Be1 H1 Sb1 Sr1 in P3m1, No. 156 by DFT-LDA => calculated smallest direct gap 2.090 eV
Al1 Mg1 Y1 in P63/mmc, No. 194, (10-10) facet, 8.7-Å-thick slab by r2SCAN meta-GGA => density of states within about 0.2 eV of the Fermi level 0.966 states/eV per atom
Ag4 Au5 Cu1 in P2/m, No. 10 by EAM (force field) => shear modulus (Hill average) 35.43 GPa, Young's modulus (Hill average) 98.12 GPa, highest zone-centre vibration of the computed cell 169.5 cm⁻¹, Poisson's ratio (Hill average) 0.385, longitudinal speed of sound in a polycrystal 3.545 km/s, transverse speed of sound in a polycrystal 1.534 km/s
AgCu5P in P4/mmm by r2SCAN meta-GGA => density of states within about 0.4 eV of the Fermi level 0.321 states/eV per atom
Ti5AlSb2 in I4/mcm, (101) surface, 4.6 Å film by HSE06 hybrid DFT (remark: doubtful: it includes the strain energy of another functional's geometry) => surface energy 1.63 J/m²
InAl3P2As2 in Cm, (010) surface, 4.0 Å film by HSE06 hybrid DFT => calculated band gap 2.72 eV
Ag1 Cd2 Ga1 Se4 in Cm, No. 8, (010) facet, 4.2-Å-thick slab by DFT (PBEsol) => electron affinity 3.82 eV
K2 Li2 O4 Pb1 in C2/m, No. 12 by r2SCAN meta-GGA => lattice constant a 12.14 Å, lattice constant b 3.377 Å, lattice constant c 6.301 Å